Simulation summary

(311)-oriented nickel surface, 11.5 Å thick film
functional: DFT-PBEsol
net magnetic moment: 0.65 μB/atom

Ge3 Ir4 La2 Rh1 [No. 21], Ag dopant on an Ir site (site 1 of 3), 1 in every 12 substituted
functional: DFT-PBEsol
remark: doubtful: it relaxed to a cell whose proportions differ from the given one's by over 8%
substitution energy: 1.38 eV